Simulation summary

We ran LAK on r2SCAN geometries on a Ga atom (bonded to 4 O; 2.67 Å from the defect) at an O vacancy (charge +2; the missing O was bonded to 1 Ga and 2 Zn; nearest metals Zn at 2.2 Å, Zn at 2.4 Å, Ga at 2.5 Å, Ga at 2.7 Å and Ga at 2.7 Å) in amorphous InGaZnO4 (cooled at 270 K/ps) (remark: such values missed their lab check; a learned potential made the glass; includes a lasting rearrangement of the glass) and found that its quadrupole coupling C_Q of ⁷¹Ga is -23.2 MHz.

When Al(hfac)(CH3)2 adsorbed on Al-terminated θ-CuAl2(001) (hfac: hexafluoroacetylacetonate) is calculated with rev-vdW-DF2 (remark: this method missed its lab check on binding energies), the harmonic free energy of adsorption at 10 Pa (200 °C) is -0.92 eV, the harmonic free energy of adsorption at 10 Pa (300 °C) is -0.59 eV and the harmonic free energy of adsorption at 10 Pa (400 °C) is -0.26 eV.

We ran PBEsol ΔSCF on r2SCAN+rVV10 geometries on a B atom (in BCl; bonded to Cl, and to 2 O of the surface) of the adsorbed product of the step O-H* + O-BCl2* → (O)2BCl* + HCl (earlier: BCl3 binds at O-H and loses Cl as HCl) on amorphous SiO₂ surface at a coverage of 4.1 OH per nm² (adsorbed at an areal density of 0.69/nm²) (remark: its lab check passed, but had no case like this; one small patch, and a learned potential made the glass; the surface is metastable, as it has a lower form; the product may have lower forms) and found that its core-level B 1s binding energy (from the vacuum level of the adsorbate-free surface, calibrated to one measured line) is 199.07 eV.

When an In atom (bonded to 5 O; 3.76 Å from the defect) at interstitial H (charge -1; as a hydroxyl; nearest metals Ga at 2.4 Å, Zn at 2.5 Å, Zn at 2.5 Å, In at 2.6 Å and Ga at 2.8 Å) in amorphous In-Ga-Zn oxide (In:Ga:Zn = 1:2:1) is calculated with LAK on r2SCAN geometries (remark: such values missed their lab check, which had only other elements; a learned potential made the glass; metals trap two of the electrons, and in HSE06 such forms are almost never as stable as charge +1), the quadrupole coupling C_Q of ¹¹⁵In is -213 MHz.

When a free-standing (100) film of 6 cation layers cut from monoclinic (P21/c) ZrO2 (with 2 × (O replaced by 2 F) on each face per 28 Å² cell) is calculated with one-shot HSE06 on r2SCAN+rVV10 orbitals and geometries (remark: not checked against measurements), the surface energy (mean of both faces, relative to the crystal and free HF and H2O at 0 K) is -0.9 J/m2, the energy relative to the bulk monoclinic (P21/c) phase and free HF and H2O at 0 K is -246.7 meV per cation, the energy change from the bare film (per O replaced by 2 F, taking up HF and giving off H2O, negative if favorable) is -2.146 eV and the change in ionisation energy from the bare film (from the bulk band edge, mean of both faces) is -0.03 eV.

When MoCl₅ on AlN(0001), top Al atoms three-quarters NH₂-terminated and one-quarter NH₃-terminated (adsorbed without dissociation, 1.00/nm²) is calculated with r2SCAN+rVV10 (remark: the gap nearly closes, so it's sensitive to the cell and method; the slab has an unscreened polarization field; at best metastable, as a reacted form is lower in r2SCAN+rVV10), the shortest nonbonded distance from adsorbate Cl to surface H is 2.61 Å and the largest change in Mo-Cl bond length on adsorption is 0.066 Å.

When the transition state in the aqueous cleavage of the In-O bond of In(OH)2(H2O)-OSn(OH)3 (a cluster model of an oxide of In, Ga, Zn or Sn, such as IGZO or ITO) by water (3 further explicit waters, in pure water, hydrolysis; at this point: In-O breaks) is calculated with B3LYP-D4/C-PCM, the In-O distance (bond to the leaving group) is 2.971 Å and the magnitude of the imaginary frequency is 93 cm-1.

We ran DD-RSH-CAM on the Fe_Mg defect in magnesium aluminum oxide spinel (Fd-3m) (remark: this method missed its lab check on levels) and found that its emission width at 300 K (hole capture at charge 0) is 0.84 eV.